formula, symmetry, functional, remark, ω_max(Γ) [cm⁻¹]
KBaP, P63/mmc, r2SCAN+rVV10, without LO-TO splitting, 189
CuPaCl6, #148, DFT-PBEsol, without LO-TO splitting, 333
K2Na(BF4)3, C2, r2SCAN+rVV10, without LO-TO splitting, 1151
Tl2Hg3SeS3, #9, r2SCAN+rVV10, without LO-TO splitting, 342
Sm3NbO7, #38, DFT (r2SCAN), without LO-TO splitting, 862
RbCdScSe3, Cmcm, r2SCAN+rVV10, without LO-TO splitting, 249
Ca3PN, #167, r2SCAN+rVV10, without LO-TO splitting, 473
NbON, I41md, DFT (r2SCAN), without LO-TO splitting, 781